Task: estimate the MS2 result for MoSn3S7Te in P3m1 (remark: doubtful: it includes the strain energy of another functional's geometry).
Answer: E_f -0.38 eV/atom

Task: estimate the DFT (PBEsol) result for CdIn₂O₄ in #111.
Answer: E_f -1.24 eV/atom

Q: What does HSE06 hybrid DFT give for Ga₄B₃N₇ in #160?
A: The E_f is -0.45 eV/atom.

Q: What does DFT (PBEsol) give for Zr₂CoPtSi₂ in #12?
A: The E_f is -1.02 eV/atom.

Task: estimate the vdW-DF2 result for Zr2VS4Se2 in Cm (remark: doubtful: it includes the strain energy of another functional's geometry).
Answer: E_f -1.36 eV/atom

Task: estimate the HSE06 hybrid DFT result for MgHg₄Zn₃S₈ in #156.
Answer: E_f -0.62 eV/atom

Task: estimate the DFT (PBEsol) result for IrS₂ in #136.
Answer: E_f -0.27 eV/atom
Experimentally, IrS2 (Pnma) has a formation enthalpy of -138 kJ/mol, or -0.4768 eV/atom.

Task: estimate the rev-vdW-DF2 result for SnSi₄C₅ in #8 (remark: doubtful: it includes the strain energy of another functional's geometry).
Answer: E_f -0.03 eV/atom

Q: What does PET-MAD-S 1.6 (machine-learned potential) give for In₃AlB₈ in #191?
A: The E_f is 0.30 eV/atom.

Q: What does WC give for CoGeSi in #194 (remark: doubtful: it includes the strain energy of another functional's geometry)?
A: The E_f is 0.13 eV/atom.

Q: What does r2SCAN meta-GGA give for Tl₄WO₅ in #79?
A: The E_f is -1.43 eV/atom.

Q: What does TM give for RuAsS in #4 (remark: doubtful: it includes the strain energy of another functional's geometry)?
A: The E_f is -0.55 eV/atom.

Q: What does SevenNet-0 (machine-learned potential) give for NbRu₈ in #139?
A: The E_f is -0.03 eV/atom.

Q: What does PET-OMat-S (machine-learned potential) give for HgInPSe in #160?
A: The E_f is -0.22 eV/atom.

Q: What does DFT-LDA give for InGaAl₅Sb₇ in #160 (remark: doubtful: it includes the strain energy of another functional's geometry)?
A: The E_f is -0.16 eV/atom.

Task: estimate the DFT (PBEsol) result for ZrTiSi in P4/nmm.
Answer: E_f -0.50 eV/atom